{"formula": "YAG (Y3Al5O12)", "sg": "Ia-3d", "case": "Mo on Y's site", "xc": "DD-RSH-CAM", "distance from the Mo atom to its nearest neighbour, O (charge +3) [Å]": 2.00, "displacement of the Mo atom from the lattice site (charge +3) [Å]": 0.02, "distance from the Mo atom to its nearest neighbour, O (charge +2) [Å]": 2.06, "displacement of the Mo atom from the lattice site (charge +2) [Å]": 0.00, "distance from the Mo atom to its nearest neighbour, O (charge +1) [Å]": 2.14, "displacement of the Mo atom from the lattice site (charge +1) [Å]": 0.00}